| formula | space group | method | shear elastic modulus [GPa] | Young's modulus (Y) [GPa] | measured |
|---|---|---|---|---|---|
| BaZnIn$_{3}$ | I4mm, no. 107 | r2SCAN | 25 | 63 | - |
| Rh$_{3}$Te$_{4}$ | C2/m, no. 12 | r2SCAN+rVV10 | 42 | 109 | - |
| Na$_{2}$ZnSiO$_{4}$ (sodium zinc orthosilicate) | Pc, no. 7 | r2SCAN | 35 | 91 | - |
| CoBe$_{3}$ | I4/mmm, no. 139 | r2SCAN | 110 | 269 | - |
| chalcopyrite copper indium disulfide | - | r2SCAN+rVV10 | 26 | 71 | - |
| Mn$_{5}$Ge$_{3}$ | P6$_{3}$/mcm, no. 193 | r2SCAN | 61 | 153 | - |
| Ca(N3)2 | Fddd | r2SCAN | 26 | 67 | - |
| Ni4GaGe3 | Cm | r2SCAN | 70 | 182 | - |
| Be$_{31}$FeO$_{32}$ | Fmm2, no. 42 | r2SCAN | 129 | 322 | - |
| BiGaO$_{3}$ | Pnma, no. 62 | r2SCAN+U+rVV10 | 81 | 213 | - |
| RuH (ruthenium monohydride) | Fm$\bar{3}$m, no. 225 | r2SCAN | 178 | 446 | - |
| Ba$_{2}$LaTaO$_{6}$ | C2/m, no. 12 | r2SCAN | 45 | 122 | - |
| Hf6ON | R-3 | r2SCAN | 89 | 225 | - |
| TaGa$_{2}$ | Cmcm, no. 63 | r2SCAN | 97 | 241 | - |
| Na2ZnCl2F2 | I4/mmm | r2SCAN+rVV10 | 24 | 62 | - |
| Ba$_{3}$(BO$_{3}$)As | P6$_{3}$/mmc, no. 194 | r2SCAN | 30 | 74 | - |
| TaNb$_{3}$C$_{4}$ | Pm$\bar{3}$m, no. 221 | r2SCAN+rVV10 | 221 | 540 | - |
| ZrSe$_{3}$ (zirconium triselenide) | P2$_{1}$/m, no. 11 | r2SCAN+rVV10 | 23 | 56 | - |
| HoBi$_{7}$Zn$_{16}$V$_{8}$O$_{48}$ | P1, no. 1 | r2SCAN | 35 | 92 | - |
| Hf$_{8}$C$_{2}$O | C2/m, no. 12 | r2SCAN | 86 | 217 | - |
| NiFe$_{2}$O$_{4}$ (NFO) | P4$_{1}$22, no. 91 | r2SCAN+U | 75 | 201 | NiFe2O4 (Fd-3m): shear modulus = 73.4 GPa (polycrystal, 298 K), Young's modulus = 180 GPa |
| LuRh | Pm-3m | r2SCAN | 53 | 140 | - |
| Tb3Au2In3 | P-62m | r2SCAN | 35 | 91 | - |
| Zr$_{2}$ZnN | Cmcm, no. 63 | r2SCAN | 93 | 232 | - |